Simulation summary

* Mo3Ge2Si4 [C2/m]: PET-OMat-S (machine-learned potential) (remark: without LO-TO splitting) top optical phonon 396 cm-1
* GaAl2N3 [P3m1], neutral N vacancy (site 1 of 6), vs. pure elements, 48 atoms/cell: PBE defect formation energy 3.62 eV
* YSc5N6(100) slab [C2/m], 14.3-Å-thick slab: PET-OMat-S (machine-learned potential) surface energy 2.62 J/m2
* tetragonal molybdenum dioxide, Ta-for-Mo substitution, 1 out of 8: SCAN density of states within about 0.4 eV of the Fermi level 0.224 states/eV per atom, spin polarisation near the Fermi level 98.56 %, net spin moment of the cell 15 μB, largest spin moment on one atom 2.034 μB
* pyrite-type platinum diantimonide(001) slab, 13.1-Å-thick slab: MACE-MPA-0 (machine-learned potential) surface energy 0.62 J/m2
* Hf2ZrSe6 [P-31m], two-dimensional (2D) nanosheet, number of layers: 1: PBE+D3(BJ) ionization energy 5.48 eV
* NiPt(10-10) slab [R-3m], 6.3-Å-thick slab: PET-OMat-S (machine-learned potential) surface energy 2.10 J/m2
* B1 magnesium oxide(110) slab, 6.0-Å-thick slab: r2SCAN+D4 surface energy 2.57 J/m2; vs measured: MgO (Fm-3m): mean surface energy 1 J/m² (298 K, in vacuum)
* ordered AlP0.5As0.5 [R3m], neutral Al vacancy (next to 1 As and 3 P), in-plane biaxial strain of -1%, (0001) orientation (pseudocubic {111}), 28-atom simulation cell, elemental phases as reference: PBE (remark: doubtful: it includes the strain energy of another functional's geometry) defect formation energy 4.69 eV
* C11b tungsten disilicide(110) slab, 13.6-Å-thick slab: PBEsol density of states within about 0.2 eV of the Fermi level 0.442 states/eV per atom
* HfZrTaS6 [Cm]: PBE+D3(BJ) volume 20.4 Å³/atom
* NiCu2Al(110) slab [F-43m], 10.1-Å-thick slab: PBE density of states within about 0.2 eV of the Fermi level 0.470 states/eV per atom
* trigonal Te [P3221], neutral C interstitial, 27-atom cell, from the pure elements: PBE (remark: doubtful: it includes the strain energy of another functional's geometry) defect formation energy 3.78 eV
* Ag2In5(001) slab [C2/m], 7.1-Å-thick slab: r2SCAN work function 4.29 eV
* SrPb(010) slab [Cmcm], 18.6-Å-thick slab: PET-MAD-S 1.6 (machine-learned potential) surface energy 0.34 J/m2
* γ-MoC [P-6m2], (11-20) surface, 10.1 Å film: PBE density of states within about 0.2 eV of the Fermi level 0.435 states/eV per atom